{"compound": "RhRu₃Sc₄", "space_group": "I4/mmm, #139", "method": "r2SCAN", "remark": "metallic, and in good metals electrons carry most of the heat", "ratio of bulk to shear moduli (K/G)": 2.45, "speed of sound (longitudinal) [km s⁻¹]": 5.60, "shear wave velocity [km s⁻¹]": 2.88, "Debye sound velocity vD [km s⁻¹]": 3.23, "θ_Debye [K]": 379, "minimal lattice thermal conductivity (k_min) [W/(m K)]": 0.98}
{"compound": "LiRuF6", "space_group": "R-3", "method": "r2SCAN shifted to the HSE06 gap", "long-wavelength refractive index": 1.70, "high-frequency dielectric constant": 2.90, "refractive index at a wavelength of 589 nm": 1.74, "optical birefringence (λ → ∞)": 0.007, "589 nm birefringence": 0.009, "Abbe number Vd": 24}